DFT results

When CFN₂Y [Cmcm, orthorhombic] is calculated with r2SCAN meta-GGA, the elastic constant C11 is 215 GPa, the elastic constant C12 is 48.1 GPa, the elastic constant C13 is 81.3 GPa, the elastic constant C22 is 110 GPa, the elastic constant C23 is 56.4 GPa and the elastic constant C33 is 160 GPa. We ran r2SCAN meta-GGA on barium gallium nitride (BaGaN) [Cmcm, orthorhombic] and found that its elastic constant C44 is 40.5 GPa, its elastic constant C55 is 34.6 GPa and its elastic constant C66 is 13.1 GPa.